Zn7Pd2Zr3 [C2/m, no. 12] was studied in r²SCAN, where its density of states within about 0.4 eV of the Fermi level equals 0.794 states/eV per atom. A Pt_{Rh} center (next to 3 Ge and 8 Zn) in Zn4Rh2GeSi [P-6m2, no. 187] (on 1 of 8 sublattice sites) was studied in r²SCAN+SOC, where its density of states within about 0.4 eV of the Fermi level equals 0.168 states/eV per atom. Within r²SCAN, a Cl_{Se} center (site 1 of 2) in La8As3PSe4 [R-3m, no. 166] (on 1 of 8 sublattice sites) is found to have a density of states within about 0.4 eV of the Fermi level of 0.440 states/eV per atom. Within GGA-PBEsol, a Rh_{Sn} (q = 0) center in SnRh4Sc5 [P4/mmm, no. 123] (40 atoms per supercell) is found to have a density of states within about 0.4 eV of the Fermi level of 0.458 states/eV per atom. Cs2IrClBr5 [I4mm] was studied in GGA-PBEsol, where its density of states within about 0.4 eV of the Fermi level equals 0.682 states/eV per atom, its spin polarisation near the Fermi level equals -28.05 % and its largest spin moment on one atom equals 0.520 μB. A Fe_{Co} center (site 1 of 3) in Co4WNb [P-3m1, no. 164] (on 1 of 24 sublattice sites) was studied in r²SCAN, where its density of states within about 0.4 eV of the Fermi level equals 1.074 states/eV per atom, its spin polarisation near the Fermi level equals -27.04 %, its net spin moment of the cell equals 43.94 μB and its largest spin moment on one atom equals 2.758 μB. A V_{Pd} (q = 0) center (site 4 of 5) in ZnPd14Nb [P4/mmm, no. 123] (32 atoms per supercell) was studied in r²SCAN, where its density of states within about 0.4 eV of the Fermi level equals 0.893 states/eV per atom. A V_{Se} (q = 0) center (site 1 of 10) in MoTa4Se10 [Cm, no. 8] (45 atoms per supercell) was studied in rev-vdW-DF2, where its density of states within about 0.4 eV of the Fermi level equals 0.484 states/eV per atom. Within HSE, a V_{Ag} (q = 0) center (site 4 of 7) in SnGaAg14 [Amm2, no. 38] (32 atoms per supercell) is found to have a density of states within about 0.4 eV of the Fermi level of 0.251 states/eV per atom. AlGa3La3 [P-1, no. 2] was studied in GGA-PBEsol, where its density of states within about 0.4 eV of the Fermi level equals 0.636 states/eV per atom. Ga9Ir2Y3 [C2/m, no. 12] was studied in GGA-PBEsol, where its density of states within about 0.4 eV of the Fermi level equals 0.262 states/eV per atom. Within r²SCAN+SOC, Ta2Ge [Pnma, no. 62] is found to have a density of states within about 0.4 eV of the Fermi level of 0.318 states/eV per atom.